First-principles data

compound & space group & case & method & vacuum work function [eV] \\
\hline
orthorhombic TiMo2 (0 0 1) & Fmmm & 6.6 Å film & r2SCAN & 4.8 \\
Co2NiSi6 & Immm & (100) surface, 5.6 Å film & PBEsol & 5.0 \\